Simulation summary

gas-phase protolysis MoH2Cp2 + (CH3)2NNH2 → MoH(CH3N(CH3)NH)Cp2 + H2 | PBE0-D3(BJ)//ωB97X-D3(BJ) (remark: the same calculation in ωB97M-V missed its lab check on transition metals' reaction enthalpies) | ΔH_rxn at 298 K 64.3 kJ mol⁻¹
N on O's site with added H near the interface of amorphous HfO2 on amorphous In3GaZn2O8, 0.5 Å into the amorphous In3GaZn2O8 from interface 1 | HISS (remark: one site in one model; includes a wider rearrangement of the stack; the passivant doesn't stay bonded at the defect; not checked against measurements) | binding energy E_b referenced to an isolated H atom, positive for a bound state, with the defect charge unchanged at +5 2.91 eV | binding energy E_b referenced to an isolated H atom, positive for a bound state, with the defect charge unchanged at +3 3.17 eV | binding energy E_b referenced to an isolated H atom, positive for a bound state, with the defect charge unchanged at +2 3.39 eV | E_b(H) at E_F = E_V of a-In₃GaZn₂O₈ (vs. free H atom, E_b > 0 means bound) 5.10 eV | H binding energy with E_F at midgap of a-In₃GaZn₂O₈ (free-atom reference, positive = bound) 3.51 eV
ZnTe (F-43m) with Cl on 1.56% of the Te sites (2.8×10²⁰ cm⁻³), periodic array of neutral dopants, at the undoped r2SCAN+rVV10 lattice, no spin-orbit coupling | TASK on r²SCAN geometries (remark: the same calculation in HSE06 missed its lab check) | theoretical dopant-induced band-gap change ΔE_g between host-derived band edges -0.212 eV
near-interface H_i at the GaAs(110)/HfO₂ interface, 1.7 Å into the amorphous HfO2 from interface 2, the lower (110) face of GaAs against HfO2, bonded to 1 O at charge +1, bonded to 1 Ga + 1 Hf at charge -1 | r²SCAN (remark: one site in one model; the H stays a proton, with its electrons on the stack's own atoms; its depth differs with its charge; the same calculation in HSE06 missed its lab check) | Hubbard U of the defect level, U_eff, with q = 0 as the middle charge state -1.30 eV
gaseous RuMe(CO)2, name: dicarbonyl(methyl)ruthenium | binary-encounter-Bethe (BEB) theory on G0W0 levels//ωB97X-D3(BJ) (remark: not checked against measurements) | Maxwellian-averaged ionization rate coefficient at an electron temperature of 2 eV 6.2e-16 m³/s | Maxwellian-averaged ionization rate coefficient at an electron temperature of 3 eV 4.2e-15 m³/s | Maxwellian-averaged ionization rate coefficient at an electron temperature of 5 eV 2.4e-14 m³/s | Maxwellian-averaged ionization rate coefficient at an electron temperature of 10 eV 1.1e-13 m³/s
a Se vacancy with added 2 F near the interface of amorphous Al2O3 on monolayer WSe2, 1.6 Å into the monolayer WSe2 from interface 1 | TASK (remark: one site in one model; shallow levels aren't counted; includes a wider rearrangement of the stack) | ground-state charge for an electron chemical potential at the VBM of monolayer WSe₂ 0.00 e | stable charge state with the Fermi level at the conduction band minimum of monolayer WSe₂ -1 e
amorphous phase of GeSe, one Ar atom, at one cell's lowest site, centred 2.74 Å from the nearest atom of the undisturbed glass, closest contact Ar to Se 3.34 Å | rev-vdW-DF2 on r²SCAN+rVV10 geometries (remark: not checked against measurements; a learned potential made the glass) | ΔE_sol (free gas → dissolved state, negative if exothermic) 0.21 eV
α-cristobalite SiO2(101) with 4.9 single silanols per nm², reaction O-Ga(NMe2)2* + H2O → O-Ga(NMe2)(OH)* + HNMe2 (co-reactant's ligand exchange; following O-H* + Ga(NMe2)3 → O-Ga(NMe2)2* + HNMe2; the grafted Ga is bonded to one O and one OH of the surface), 1.63 nm² cell | HSE06-D3(BJ)//r²SCAN+rVV10 | theoretical band gap of the thin slab before the reaction step (surface states included) 5.30 eV | highest occupied level of the slab relative to the vacuum level before the reaction -6.24 eV | vacuum-referenced LUMO level of the slab prior to the reaction -0.94 eV | theoretical HOMO–LUMO gap of the thin slab at the TS (including surface states) 5.26 eV | theoretical electronic gap of the thin slab model with its surface states following the reaction and release of any volatile product 5.71 eV | position of the slab's highest filled level on the vacuum scale following the reaction and release of any volatile product -6.95 eV